Q: What does DFT (r2SCAN) give for Nb_{Hf} in orthorhombic HfNiP (Pnma) (1-in-8 replacement)?
A: The lattice parameter a is 6.257 Å, the b is 3.674 Å, the cell length c is 7.093 Å, the mean distance between the dopant and its 11 nearest neighbours is 2.752 Å and the atomic volume change ΔΩ/Ω0 is -0.786 %.

Task: estimate the DFT (r2SCAN) result for the (11-20) surface plane of hexagonal lead(II) selenide (P63/mmc) (4.2 Å slab).
Answer: VBM depth below vacuum 5.04 eV

Task: estimate the hybrid DFT (HSE06) result for tetragonal CsCdCl2Br (P4/mmm).
Answer: calculated max. energy gap near EF 2.614 eV and calculated energy of the lowest unoccupied state relative to the highest occupied state 2.614 eV

Task: estimate the DFT (r2SCAN) result for orthorhombic Ta3NbNi4Pt4 (Pmm2).
Answer: density of states N(E) averaged over approximately EF ± 0.4 eV 0.623 states/eV per atom

Task: estimate the DFT (r2SCAN) result for the (010) surface of Ga2BP3 (Cm) (5.4 Å film).
Answer: avg. NN distance rNN 2.096 Å, slab thickness between the outermost nuclei 4.158 Å and minimum interatomic distance 1.955 Å

Q: What does hybrid DFT (HSE06) give for orthorhombic TaNbPt2Si2 (Pmn21)?
A: The density of states N(E) averaged over approximately EF ± 0.4 eV is 0.389 states/eV per atom.

Task: estimate the revTPSS result for Al_{i}^{×} in monoclinic ordered AlAs0.5Sb0.5 (Pm) (pure-element reservoirs, 24-atom supercell) (remark: doubtful: it includes the strain energy of another functional's geometry).
Answer: E_f 2.38 eV

Q: What does PET-OMat-S (machine-learned potential) give for tetragonal Ti3Rh4Ni (P4/mmm) (remark: doubtful: it relaxed to a cell whose proportions differ from the given one's by over 8%)?
A: The cell volume per atom is 14.3 Å^3/atom.

Q: What does DFT (LDA) give for the (001) surface plane of monoclinic sodium hexafluoroscandate (8.1 Å slab)?
A: The calculated lowest direct band-gap energy E_dir is 6.412 eV.

Task: estimate the optB88-vdW result for V_{Ba}^{×} (site 2 of 2) in trigonal Ba3Ru2NiO9 (P-3m1) (30-atom simulation cell) (remark: not the ground state; doubtful: the moment doesn't fit the electron count, so bands are partly filled on this k-mesh).
Answer: total spin magnetic moment of the cell 4.471 μB and largest atomic spin magnetic moment 1.505 μB

Q: What does optB88-vdW give for Ru_{Bi}^{×} (site 1 of 2) in rhombohedral NaRuBi2O6 (R3) (30-atom simulation cell)?
A: The density of states N(E) averaged over approximately EF ± 0.4 eV is 0.547 states/eV per atom.

Task: estimate the DFT (LDA) result for the (110) surface of LiCl (P42/mnm) (11.6 Å film).
Answer: VBM depth below vacuum 6.08 eV

Task: estimate the DFT (PBEsol) result for Sn_{Ga} (5-fold site) in tetragonal La2ZnGa3Al4 (P-4m2) (1-in-12 replacement) (remark: doubtful).
Answer: substitution energy E_sub 0.69 eV

Task: estimate the HSE06+D3(BJ) result for V_{Pt}^{×} (site 2 of 3) in monoclinic Pt5PdSe12 (C2/m) (36-atom simulation cell).
Answer: density of states N(E) averaged over approximately EF ± 0.4 eV 0.085 states/eV per atom

Task: estimate the HISS result for Cr_{Si} in pyrochlore-type indium pyrosilicate (1-in-8 replacement).
Answer: calculated energy of the lowest unoccupied state relative to the highest occupied state 3.295 eV, total spin magnetic moment of the cell 2 μB and largest atomic spin magnetic moment 1.779 μB

Q: What does DFT (r2SCAN) give for V_{In}^{×} (site 3 of 6) in trigonal In6N5As (P3m1) (36-atom simulation cell) (remark: doubtful: the moment doesn't fit the electron count, so bands are partly filled on this k-mesh)?
A: The total spin magnetic moment of the cell is 1.376 μB and the largest atomic spin magnetic moment is 0.371 μB.